Calculated properties

With GAM, we obtain for a neutral Sn vacancy (V$_{Sn}$) in La$_{3}$PdSn$_{3}$Ge$_{2}$ [P31m, #157] (27-atom cell, chemical potentials of the pure elements) (remark: doubtful: it includes the strain energy of another functional's geometry) a defect formation energy of 2.16 eV.

Calculations on a neutral Zn vacancy (site 1 of 5) in Cd2Zn5S5Se2 [R3m] (42-atom cell, from the pure elements) with r2SCAN yield a defect formation energy of 4.47 eV.

With MACE-MPA-0 (machine-learned potential), we obtain for neutral O in an interstitial position (O$_{i}$) in Ta$_{15}$Ru [Pm$\bar{3}$m, #221] (Ru-rich limit, 32-atom supercell) a defect formation energy of -2.43 eV.

Calculations on a neutral Sr vacancy (V$_{Sr}$) (16-fold site) in Sr$_{5}$Al$_{5}$Sn [P$\bar{6}$m2, #187] (44-atom cell, chemical potentials of the pure elements) with MACE-MPA-0 (machine-learned potential) yield a defect formation energy of 1.24 eV.

With r2SCAN+D3(BJ)-ATM, we obtain for a neutral Hf vacancy (V$_{Hf}$) in Hf$_{2}$Sn$_{3}$S$_{10}$ [P$\bar{3}$m1, #164] (45-atom cell, chemical potentials of the pure elements) a defect formation energy of 7.89 eV.

With r2SCAN, we obtain for a neutral Ni vacancy (V$_{Ni}$) in CaNi$_{4}$Sb$_{2}$ [P4$_{2}$/mnm, #136] (28-atom cell, chemical potentials of the pure elements) a defect formation energy of 0.66 eV.

With PBEsol, we obtain for a neutral Pb vacancy (V$_{Pb}$) in Zr$_{5}$Pb$_{3}$ [P6$_{3}$/mcm, #193] (Pb-rich limit, 32-atom supercell) a defect formation energy of 3.32 eV.

With r2SCAN, we obtain for a neutral Ta vacancy in TaFeAs [Pnma] (24-atom cell, from the pure elements) a defect formation energy of 1.10 eV.

Calculations on a neutral Se vacancy (V$_{Se}$) (site 1 of 2) in CdZnSeTe [I2$_{1}$2$_{1}$2$_{1}$, #24] (32-atom cell, chemical potentials of the pure elements) with r2SCAN yield a defect formation energy of 3.26 eV.

Calculations on a neutral Ag vacancy (V$_{Ag}$) (site 3 of 3) in Pt$_{2}$Ag$_{3}$ [P2/m, #10] (Pt-rich limit, 30-atom supercell) with r2SCAN yield a defect formation energy of 0.96 eV.

With PET-OMat-S (machine-learned potential), we obtain for neutral antisite Hf on the Cu sublattice (Hf$_{Cu}$) in HfCu$_{4}$Zn [F$\bar{4}$3m, #216] (24-atom cell, chemical potentials of the pure elements) a defect formation energy of 1.67 eV.

With HSE06, we obtain for a neutral Ag vacancy (V$_{Ag}$) in AgCu$_{2}$I$_{4}$ [I$\bar{4}$, #82] (35-atom cell, chemical potentials of the pure elements) (remark: doubtful: it includes the strain energy of another functional's geometry) a defect formation energy of 1.52 eV.

With r2SCAN, we obtain for a neutral O interstitial (Oᵢ) in silver rhodium chloride Ag₂RhCl₆ [R3̄] (36-atom cell, chemical potentials of the pure elements) (remark: doubtful: it includes the strain energy of another functional's geometry) a defect formation energy of 2.58 eV.

Calculations on a neutral Ti vacancy (V$_{Ti}$) in ScTiPd$_{2}$ [P4/mmm, #123] (32-atom cell, chemical potentials of the pure elements) with PBEsol yield a defect formation energy of 1.65 eV.

With PET-MAD-S 1.6 (machine-learned potential), we obtain for neutral antisite Pt on the Se sublattice (Pt$_{Se}$) (next to 3 Sn) in SnPtSe$_{4}$ [P$\bar{3}$m1, #164] (24-atom cell, chemical potentials of the pure elements) (remark: doubtful: it includes the strain energy of another functional's geometry) a defect formation energy of 1.49 eV.

With vdW-DF-C09, we obtain for a neutral Ir vacancy (V$_{Ir}$) (6-fold site) in Y$_{3}$Ir$_{7}$B$_{2}$ [C2/m, #12] (36-atom cell, chemical potentials of the pure elements) (remark: doubtful: it includes the strain energy of another functional's geometry) a defect formation energy of 2.80 eV.

Calculations on a neutral Zn vacancy (site 5 of 5) in Cd3Zn5Se8 [Pmm2] (32-atom cell, from the pure elements) with SevenNet-l3i5 (machine-learned potential) yield a defect formation energy of 3.14 eV.

With LDA, we obtain for a neutral Se vacancy (next to 2 Hg and 2 Zn) in HgZnSeTe [P1] (32-atom cell, from the pure elements) (remark: doubtful: it includes the strain energy of another functional's geometry) a defect formation energy of 2.46 eV.

With PBEsol, we obtain for a neutral Ga vacancy (V$_{Ga}$) in Fe$_{4}$NiGa$_{2}$ [R$\bar{3}$m, #166] (28-atom cell, chemical potentials of the pure elements) a defect formation energy of 2.57 eV.

Calculations on neutral antisite Ge on the Co sublattice (Ge$_{Co}$) (next to 11 Co and 1 Ge) in Co$_{8}$Ge [I4/mmm, #139] (Co-rich limit, 27-atom supercell) with PBEsol yield a defect formation energy of 0.30 eV.

Calculations on neutral C in an interstitial position (C$_{i}$) in MoPt$_{2}$SiGe$_{2}$ [Pmc2$_{1}$, #26] (24-atom cell, chemical potentials of the pure elements) with optB88-vdW (remark: doubtful: it includes the strain energy of another functional's geometry) yield a defect formation energy of 2.56 eV.

Calculations on a neutral N vacancy (V$_{N}$) (next to 3 Mo, 2 Ta and 1 W) in TaWMo$_{2}$N$_{4}$ [C2, #5] (24-atom cell, chemical potentials of the pure elements) with HSE06 (remark: doubtful: it includes the strain energy of another functional's geometry) yield a defect formation energy of 0.75 eV.

Calculations on a neutral Al vacancy (V$_{Al}$) in YAu$_{2}$Al$_{2}$ [I4/mmm, #139] (25-atom cell, chemical potentials of the pure elements) with HSE06 (remark: doubtful: it includes the strain energy of another functional's geometry) yield a defect formation energy of 1.76 eV.

With HSE06, we obtain for a neutral Nb vacancy (V$_{Nb}$) (site 1 of 3) in Nb$_{5}$Ge [Cmmm, #65] (Ge-rich limit, 24-atom supercell) (remark: doubtful: it includes the strain energy of another functional's geometry) a defect formation energy of 1.77 eV.